Computed values

According to DFT (LDA), hexagonal Mn₃Ga has a noncollinear stabilization energy relative to the most stable collinear configuration of 32.1 meV per magnetic atom, a noncollinear stabilization energy with the crystal structure held fixed of 41.4 meV per magnetic atom, an energy lowering from the most stable planar or collinear to a non-coplanar spin structure of 0.0 meV per magnetic atom, an energy gain ΔE of the lowest spin order identified, collinear or noncollinear, vs. the candidate's own order of 32.1 meV per magnetic atom, an angle between the nearest non-collinear spins of 120 deg and a net moment per magnetic atom from an unconstrained noncollinear calculation of 0.00 Bohr magnetons.
At the r²SCAN+DMFT at 600 K with a fixed double counting, paramagnetic level, C3 Ti1 Zr2 (P3̄m1, #164) shows an energy gap from paramagnetic DMFT of 0.0 eV, a correlation-induced mass enhancement calculated with DMFT of 1.01, a Sommerfeld coefficient γ per formula unit from DMFT of 1.9 mJ/(mol K²), a highest DMFT-calculated instantaneous local moment along the quantization axis of 1.45 Bohr magnetons and a largest dynamically screened local magnetic moment along a single axis in the paramagnetic phase (DMFT) of 0.00 Bohr magnetons.
According to PBEsol+DMFT at 600 K with a fixed double counting, paramagnetic, Al1 Co3 Mn2 (P3̄m1, #164) (double counting: fixed, bands: pbesol, kelvin: 600) has an energy gap from paramagnetic DMFT of 0.0 eV, a DMFT persistent local moment of 3.24 Bohr magnetons and a highest DMFT-calculated instantaneous local moment along the quantization axis of 3.46 Bohr magnetons.
At the r²SCAN+U level, Ba2MgFe2B2P4O18 (P1) shows a rigidity modulus of 47 GPa and a tensile modulus of 122 GPa.
According to DFT-r2SCAN, N3 Sc2 Ti1 (C2/m, #12) has a rigidity modulus of 185 GPa and a tensile modulus of 442 GPa.
At the DFT-r2SCAN level, beta-C₃N₄ shows a rigidity modulus of 332 GPa and a tensile modulus of 792 GPa.
According to the RPA on the volume (on r²SCAN's orbitals), B1 F5 Mg1 (C2/c, #15) has a V_RPA of 11.24 Å³/atom.
At the diffusion Monte Carlo on cohesion (with LDA's fixed nodes) level, BaSe2S (P21) shows an E_coh (DMC) of 3.74 eV atom⁻¹.